First-principles data

We ran DFT (PBEsol) on Cr substituting for Al in delafossite AgAlO2 (R-3m) (1 in 16) and found that its substitution energy is 2.72 eV.
We ran DFT (r2SCAN) on a Ga atom occupying a Co lattice site in cubic Laves phase Co$_2$Nb (1 in 16) and found that its substitution energy is -0.97 eV.
When a Sn atom occupying a Bi lattice site in Y$_4$GeBiSe$_2$ (#10) (1 in 4) is calculated with DFT (PBEsol), the substitution energy is 0.33 eV.
When Au substituting for Al in rhombohedral BiAlO3 (R3c) (1 in 8) is calculated with hybrid DFT (HSE06) (remark: doubtful: it includes the strain energy of another functional's geometry), the substitution energy is 10.73 eV.
We ran hybrid DFT (HSE06) on a Pt atom occupying an Al lattice site in CsCl-type AlPd (1 in 16) (remark: doubtful) and found that its substitution energy is 0.33 eV.
When a Zn atom occupying a Ga lattice site in tantalum gallium phosphide Ta$_4$GaP (#124) (1 in 4) is calculated with MACE-MPA-0 (machine-learned potential), the substitution energy is 0.82 eV.
When a W atom occupying a Zr lattice site in yttrium zirconium nitride Y$_3$Zr$_2$N$_4$ (#164) (1 in 8) is calculated with DFT (r2SCAN), the substitution energy is 3.97 eV.
We ran hybrid DFT (HSE06) on a Hg atom occupying an In lattice site in InSeS (#14) (1 in 8) (remark: doubtful: it includes the strain energy of another functional's geometry) and found that its substitution energy is 2.26 eV.
When a S atom occupying an O lattice site (site 8 of 8) in magnesium zinc tungsten oxide MgZn$_3$W$_4$O$_{16}$ (#3) (1 in 32) is calculated with DFT (LDA) (remark: doubtful: it includes the strain energy of another functional's geometry), the substitution energy is 4.17 eV.
We ran AM05 on an In atom occupying a Zn lattice site in strontium cobalt zinc oxide Sr$_3$CoZnO$_6$ (#167) (1 in 4) (remark: doubtful: it includes the strain energy of another functional's geometry) and found that its substitution energy is -0.54 eV.
We ran hybrid DFT (HSE06) on a Fe atom occupying an Al lattice site (site 2 of 2) in D022 Al$_3$Nb (1 in 27) and found that its substitution energy is 1.23 eV.
When a S atom occupying a P lattice site in In$_4$PAs$_3$ (#6) (1 in 4) is calculated with MS-B86bl (remark: doubtful: it includes the strain energy of another functional's geometry), the substitution energy is -0.07 eV.
We ran DFT (r2SCAN) on a Ge atom occupying an Al lattice site in AlB$_2$P$_3$ (#25) (1 in 8) (remark: doubtful) and found that its substitution energy is 1.51 eV.
When Se substituting for Te (site 5 of 5) in Hf3STe5 (P3m1) (1 in 20) is calculated with HSE06+D3(BJ) (remark: doubtful: it includes the strain energy of another functional's geometry), the substitution energy is -0.73 eV.
When a Ga atom occupying a Cd lattice site in chalcopyrite CdSiAs$_2$ (#122) (1 in 10) is calculated with vdW-DF-cx (remark: doubtful: it includes the strain energy of another functional's geometry), the substitution energy is 0.55 eV.
When a Hg atom occupying an In lattice site (site 2 of 2) in indium aluminum antimonide In$_4$Al$_3$Sb$_7$ (#44) (1 in 8) is calculated with hybrid DFT (HSE06) (remark: doubtful: it includes the strain energy of another functional's geometry), the substitution energy is 1.08 eV.
When a Te atom occupying an I lattice site in Mo$_3$S$_3$I (#148) (1 in 4) is calculated with DFT (LDA) (remark: doubtful: it includes the strain energy of another functional's geometry), the substitution energy is 0.77 eV.
We ran rVV10 on Pd substituting for Co in Fe2CoGe (F-43m) (1 in 8) (remark: doubtful: it includes the strain energy of another functional's geometry) and found that its substitution energy is 0.39 eV.
When Sr substituting for La in a sheet of LaTlI (1 in 8) is calculated with DFT (r2SCAN) (remark: doubtful: a reported test of magnetic order or of stability may not show what is said of it), the substitution energy is 0.20 eV.
We ran DFT (PBEsol) on a Cd atom occupying an Al lattice site in strontium aluminum silicide Sr$_3$Al$_2$Si$_2$ (#12) (1 in 10) and found that its substitution energy is 0.24 eV.
We ran LAK on a Hg atom occupying an Al lattice site in sodalite-type Al$_6$Ca$_4$O$_{13}$ (1 in 12) (remark: doubtful: it includes the strain energy of another functional's geometry) and found that its substitution energy is 10.57 eV.
We ran LAK on Bi substituting for Si (6-fold site) in ScIr6Si4 (P-6m2) (1 in 12) (remark: doubtful: it includes the strain energy of another functional's geometry) and found that its substitution energy is 4.48 eV.
We ran DFT (r2SCAN) on an Al atom occupying a Fe lattice site (site 2 of 2) in intermetallic MnFe$_6$Ga (#187) (1 in 18) (remark: doubtful: it includes the strain energy of another functional's geometry) and found that its substitution energy is -1.04 eV.
We ran DFT (PBEsol) on a Si atom occupying a Ga lattice site (site 4 of 7) in Ga$_7$N$_3$P$_4$ (#8) (1 in 21) and found that its substitution energy is -0.32 eV.